Simulation summary

According to PET-MAD-S 1.6 (machine-learned potential), Ga2At3 in I41/amd (+0.75% biaxial strain in the (110) plane) has a volume per atom of 37.9 Å³/atom.
At the r²SCAN level, K₄CdBi₂ in R3̄m shows a CBM effective mass of 0.20 m0.
At the DSH level, AgZn₂I₅ in P1 (at a pressure of 4.5 GPa) shows a calculated Eg of 3.76 eV.
At the AM05 level, CaCu₂AgZn₂ in P3̄m1 shows a D(E) averaged from about 0.2 eV below to about 0.2 eV above EF of 0.377 states/eV per atom.
At the r²SCAN level, ordered In₀.₇₅Al₀.₂₅Bi in R3m shows a ρ of 6.784 g/cm^3, an average nearest-neighbor distance of 2.859 Å, a lattice constant a of 4.710 Å, a c-axis lattice parameter of 46.16 Å and an avg. NN distance at the Bi site (4 neighbors) of 2.885 Å.
According to Stillinger-Weber (force field), ordered Zn₀.₂Cd₀.₈S₀.₄Se₀.₆ in R3m (-1% (0001) biaxial strain) has a lowest optical phonon frequency at Γ (imaginary shown as negative) of 43.92 cm^-1.
According to PBEsol, ZnPbSn₂P₃Sb in P1 (+0.5% (100) biaxial strain) has a lowest optical phonon frequency at Γ (imaginary shown as negative) of 50.42 cm^-1.
According to r²SCAN, SrPtO₃ in Imma (-1% (100) biaxial strain) has a calculated Eg of 0.38 eV.
According to HSE06+D3(BJ), SnGe3S8 in C2/m (on the lattice of SnPt3S8) has a calculated Eg of 0.56 eV.
According to r²SCAN, LiCuIn₂TeSe₃ in Cm has a maximum zone-centre vibrational frequency of the computational cell of 350.0 cm^-1 and a ΔE_mix vs. I4̄2m LiCuIn₂Te₄ and I4̄2m LiCuIn₂Se₄ of 8.305 meV/atom.
At the AM05 level, RbFeO₆Cl in P312 shows a formation enthalpy of -0.55 eV per atom.
At the PET-OMat-S (machine-learned potential) level, W₅Cr in P4/mmm shows an elastic tensor component C44 of 118.2 GPa, a Poisson's ratio (Hill) of 0.302, an isotropic aggregate VP of 5.105 km/s, a transverse sound velocity vt of the polycrystalline aggregate of 2.716 km/s and a Debye temperature from elastic wave velocities of 362.7 K.
At the TASK level, ScRhZn4 in F-43m shows a CBM effective mass of 1.36 m0.
At the LDA level, wurtzite MgTe in P63mc shows a lowest optical phonon frequency at Γ (imaginary shown as negative) of 36.41 cm^-1, a mean clamped-ion dielectric constant of 5.614, an isotropically averaged refractive index n(λ → ∞) of 2.369 and an optical birefringence (extraordinary minus ordinary) of 0.026.
At the vdW-DF3-opt2 level, HfZrMoCu in P4mm shows a volume per atom of 17.4 Å³/atom.
At the r2SCAN+rVV10 level, K₃Cd₂Cl₇ in I4/mmm shows a CBM effective mass of 0.45 m0.
According to HISS, PbSnSTe in C2/m (remark: doubtful) has a hole effective mass mh* harmonically averaged over directions of 0.094 m0.
At the HSE06 level, AgCuCdGeS4 in I-4 shows a CBM effective mass of 0.18 m0.
At the SCAN level, W₂Ag in Fmmm shows a D(E) averaged from about 0.2 eV below to about 0.2 eV above EF of 0.664 states/eV per atom and a ⟨vF⟩ of 5.396 10⁵ m/s.
According to DD-RSH-CAM, SrO₂ in Cmcm (-1% (001) biaxial strain) has a calculated Eg^dir of 7.636 eV.
According to HSE06, RbZnP in P6₃/mmc has a calculated Eg of 1.40 eV.
According to HSE06, CsBrCl₂ in R3̄m has a calculated Eg of 3.84 eV.
According to SCAN, ZrTa2 in Fd-3m has a D(E) averaged from about 0.2 eV below to about 0.2 eV above EF of 1.926 states/eV per atom.
At the r2SCAN+D3(BJ) level, InMoO₄F in C2/m shows a mean clamped-ion dielectric constant of 2.914 and an isotropically averaged refractive index n(λ → ∞) of 1.707.